Calculated properties

Ga dangling bond (two As and one O neighbours) near the interface of Al2O3 on Ga-terminated GaAs(001), 0.8 Å into the GaAs from interface 1, the upper cation-terminated (001) face of GaAs against Al2O3, total charge 0, reaction: among the atoms of Ga• + HF, a step that breaks As-Ga, Al-O and F-H and forms Al-F by HISS (remark: one path at one site in one model; an end point may not be fully relaxed; not checked against measurements) → initial-state energy relative to the isolated neutral dangling bond and gas-phase HF 0.07 eV, energy of the reaction-path end point relative to the neutral dangling bond and HF at infinite separation -1.03 eV
SiO2 on fully strained Si0.5Ge0.5(001) (a_∥ = a_Si), Si dangling bond (backed by two Si and one Ge, a model of the Pb1 centre) near the interface, 1.0 Å into the Si0.5Ge0.5 from interface 1, total charge 0, reaction: Si• + HF → Si-F + H by HSE06 (remark: one path at one site in one model; the released atom ends up bonded, not free; not checked against measurements) → initial-state energy relative to the isolated neutral dangling bond and gas-phase HF -0.11 eV, energy of the reaction-path end point relative to the neutral dangling bond and HF at infinite separation 0.18 eV